HSE06 (partly with r2SCAN force constants) + T-matrix and Boltzmann transport predicts that interstitial chromium in 4H-SiC (4H, q = +1, 1 unpaired spin(s), phonon–carrier scattering neglected, 1×10^20 cm⁻³ defects) (remark: the same calculation in r2SCAN missed its lab check on dopants that give free carriers; the defect's scattering is probably a little low; leaves out scattering by the defect's spin or reorientation) has a κ_L (⊥ c, 300 K) of 255 W/m·K and a lattice thermal conductivity along the c axis at 300 K of 216 W/m·K.

HSE06 (partly with r2SCAN force constants) + T-matrix and Boltzmann transport gives interstitial gold in β-Si₃N₄ (defects of charge +1, no scattering by free electrons or holes, mean over crystal directions) (remark: the same calculation in r2SCAN missed its lab check on dopants that give free carriers; the defect's scattering is probably a little low; this method makes the pure crystal's conductivity far too high) a κ_ph (T = 300 K, n_def = 1 × 10¹⁷ cm⁻³) of 204 W/m·K, a lattice thermal conductivity at 300 K for a defect concentration of 1 × 10¹⁸ cm⁻³ of 199 W/m·K, a κ_ph (T = 300 K, n_def = 1 × 10¹⁹ cm⁻³) of 176 W/m·K, a lattice thermal conductivity (LTC) with 1 × 10^20 defects/cm^3 at T = 300 K of 117 W/m·K and a κ_L at 300 K with 1 × 10²¹ defects/cm³ of 39.9 W/m·K.